First-principles data

According to HSE06-D3(BJ)//r2SCAN+rVV10, the reaction N-H* + MoCl5 → N-MoCl4* + HCl at a full inhibitor layer of pinacolborane (bound by HBpin + H* → BC6H12O2* + H2; 1.7 per nm²) on amorphous Si3N4 with 4.3 NH2 and 4.3 NH per nm² (1.16 nm² cell) (remark: not checked against measurements; its edge-sharing tetrahedra may be unusually reactive; its electronic state is in doubt; one patch of a glass that a learned potential made; the slab has a lower form) has an activation barrier (from the adsorbed state) of 0.93 eV. According to HSE06-D3(BJ)//r2SCAN+rVV10, the reaction Si3H8 → SiH2(SiH3)* + SiH3* on bare Si(100), with buckled dimers (p(2×2)) (1.18 nm² cell) (remark: r2SCAN+rVV10 missed its lab check on barriers; a higher saddle may lie on the way; a lower path may exist; an unconfirmed saddle) has an activation barrier (from the adsorbed state) of 0.55 eV and a transition-state energy (relative to the separated reactants) of -0.49 eV. According to optB88-vdW//r2SCAN+rVV10, the reaction SiMe3(NMe2) → SiMe3* + NMe2* (SiMe3(NMe2) = (dimethylamino)trimethylsilane) on a-Al2O3 with 7.2 F/nm² (1.11 nm² cell) (remark: r2SCAN+rVV10 missed its lab check on barriers; one patch of a glass that a learned potential made; the slab has a lower form) has an activation barrier (from the adsorbed state) of 2.17 eV and a transition-state energy (relative to the separated reactants) of 0.14 eV. According to rev-vdW-DF2//r2SCAN+rVV10, the etch step *Hf + *OH + HBr(g) → *Hf-Br + H2O(g) (HBr turning OH into H2O; once the site has reacted with 1 HBr) on bare monoclinic HfO2(001) (1.06 nm² cell) (remark: not checked against measurements; a higher saddle may lie on the way; a lower path may exist; the reference surface relaxed to a lower form; the saddle covers only a later part of the step; the surface is metastable, as it has a lower form) has an activation barrier (from the adsorbed state) of 0.38 eV, a transition-state energy (relative to the separated reactants) of -0.17 eV and an overall barrier (largest rise from any state to a later one, desorption included) of 0.44 eV. At the RPBE//r2SCAN+rVV10 level, the etch step (*O)SiF3 + HF(g) + H2O(g) → *OH + H2O(g) + SiF4(g) (HF breaking the last Si-O back bond, with H2O as the proton's relay; once the site has reacted with 2 HF) on α-cristobalite SiO2(101) surface with a coverage of 4.9 F/nm² (1.63 nm² cell) (remark: r2SCAN+rVV10 missed its lab check on barriers; a higher saddle may lie on the way; the saddle covers only a later part of the step) shows an activation barrier (from the adsorbed state) of 1.11 eV, a transition-state energy (relative to the separated reactants) of 0.84 eV and an overall barrier (largest rise from any state to a later one, desorption included) of 1.11 eV. According to RPBE//r2SCAN+rVV10, the reaction Al (second layer) + Si (top layer) → Al (top layer) + Si (second layer) (direct exchange between the top two layers; the two bonded atoms swap places directly, with no adatom or vacancy to help) on clean silicon (001) 2×1 surface under an equibiaxial in-plane strain of −1.5% (2.29 nm² cell) (remark: not checked against measurements; the reference surface relaxed to a lower form) has an activation barrier of 1.07 eV and a reverse barrier of 1.45 eV. According to optB88-vdW//r2SCAN+rVV10, the reaction HBpin → C6H12BO2* + H* (by C-H scission, with the H going to the surface's N; HBpin = pinacolborane) on pristine (100) surface of TiN (1.16 nm² cell) (remark: r2SCAN+rVV10 missed its lab check on barriers) has an activation barrier (from the adsorbed state) of 1.50 eV and a transition-state energy (relative to the separated reactants) of -0.09 eV. According to rev-vdW-DF2//r2SCAN+rVV10, the reaction MoCl3* → MoCl2* + Cl* (further dissociation; following MoCl5 → MoCl4* + Cl* and then MoCl4* → MoCl3* + Cl*; the grafted Mo is bonded to three Mo of the surface) on clean molybdenum (110) surface (1.12 nm² cell) (remark: not checked against measurements) has an activation barrier of 0.01 eV and a reverse barrier of 0.56 eV. At the HSE06-D3(BJ)//r2SCAN+rVV10 with a ωB97M-V cluster correction level, the etch step (*Ge)2(*SiH)Ge(OH) + H2O(g) → (*Ge)(*SiH)Ge(OH)2 + *GeH (H2O breaking the Ge-Ge back bond) on Si0.5Ge0.5(100)-2×1 with one H saturating the dangling bond of each dimer atom (1.22 nm² cell) (remark: r2SCAN+rVV10 missed its lab check on barriers; one random arrangement of the alloy) shows an activation barrier (from the adsorbed state) of 1.80 eV, a transition-state energy (relative to the separated reactants) of 1.33 eV and a reverse barrier of 0.95 eV. According to HSE06-D3(BJ)//r2SCAN+rVV10 with a ωB97M-V cluster correction, the reaction SiH3Cl(g) → SiH2Cl* + H* (dissociative adsorption) at two bonded surface atoms (bare Ge and bare Ge) on otherwise H-passivated Ge(110) surface (1.36 nm² cell) (remark: r2SCAN+rVV10 missed its lab check on barriers) has an activation barrier (from the adsorbed state) of 0.76 eV, a transition-state energy (relative to the separated reactants) of 0.34 eV, a reverse barrier of 2.12 eV and an overall barrier (largest rise from any state to a later one) of 0.76 eV. According to r2SCAN+rVV10, the reaction MoOCl4* + H2 → MoHCl4(OH)* on MoCl5 → MoCl4* + Cl* product state on amorphous Ta2O5 with 4.7 OH/nm² (relaxed, with one surface O detached and bound to Mo) (1.27 nm² cell) (remark: not checked against measurements; a higher saddle may lie on the way; one patch of a glass that a learned potential made; the precursor's own reaction is doubtful; the reference surface relaxed to a lower form; the slab has a lower form) has an activation barrier (from the adsorbed state) of 1.85 eV and a transition-state energy (relative to the separated reactants) of 1.75 eV. According to r2SCAN+rVV10, the reaction CCTBA → C12H9Co2O6* + H* (by C-H scission; CCTBA = dicobalt hexacarbonyl tert-butylacetylene) on bare Ru(0001) (1.01 nm² cell) (remark: this method missed its lab check on barriers; the adsorbed molecule has a nearly broken bond) has an activation barrier (from the adsorbed state) of 0.23 eV. At the rev-vdW-DF2//r2SCAN+rVV10 level, the etch step CHF3(g) → CHF2 (on 1 O and 1 Ti) + F (on 1 Ti) (CHF3 breaking its C-F bond) on bare TiO2 anatase (101) (1.16 nm² cell) (remark: not checked against measurements) shows an activation barrier (from the adsorbed state) of 1.56 eV, a transition-state energy (relative to the separated reactants) of 1.19 eV, a reverse barrier of 2.30 eV and an overall barrier (largest rise from any state to a later one) of 1.56 eV. According to RPBE//r2SCAN+rVV10, the reaction N2H4(g) → N2H3* + H* (dissociative adsorption; N2H3 goes to the Al rest atom and H to the Al adatom) at an adatom and the nearest rest atom (bare Al and bare Al) on clean (2×2)-reconstructed AlN(0001) with aluminum adatoms (1.00 nm² cell) (remark: r2SCAN+rVV10 missed its lab check on barriers) has an activation barrier (from the adsorbed state) of 0.72 eV, a transition-state energy (relative to the separated reactants) of -0.51 eV and a reverse barrier of 1.12 eV. At the RPBE//r2SCAN+rVV10 level, the reaction Cl* + H* → HCl(g) (recombinative desorption) at the two atoms of one dimer (Si-Cl and Si-H) on otherwise pristine Si(001)-2×1 surface except for one As atom located just underneath the site (2.36 nm² cell) (remark: r2SCAN+rVV10 missed its lab check on barriers; a lower path may exist; no saddle was found) shows an activation barrier of 2.32 eV. According to r2SCAN+rVV10, the reaction O-Hf(C5H5)(NMe2)2* + H2O → O-Hf(C5H5)(NMe2)(OH)* + HNMe2 (co-reactant's ligand exchange; following O-H* + HfCp(NMe2)3 → O-Hf(C5H5)(NMe2)2* + HNMe2; the grafted Hf is bonded to one O and one OH of the surface) on hydroxylated hexagonal La2O3(0001) surface with 10.0 OH/nm² (1.20 nm² cell) (remark: this method missed its lab check on barriers; the barrier may be largely the molecule's release from another site) has an activation barrier (from the adsorbed state) of 0.22 eV, a transition-state energy (relative to the separated reactants) of -0.62 eV and a reverse barrier (from an intermediate) of 0.14 eV. According to ωB97M-V//r2SCAN+rVV10, the reaction Zn(CH3)2(g) + H* → ZnCH3* + CH4(g) (exchange with a surface group; the molecule's C atom bonds to the surface group's H atom, and the rest of the molecule stays on the surface) at a surface P atom on H-covered InP(001)-2×2 (one H on each dimer, 1.39 nm² cell) (remark: not checked against measurements) has an activation barrier (from the adsorbed state) of 1.43 eV, a transition-state energy (relative to the separated reactants) of 0.82 eV, a reverse barrier (from the adsorbed products) of 2.18 eV and an overall barrier (largest rise from any state to a later one, desorption included) of 1.43 eV.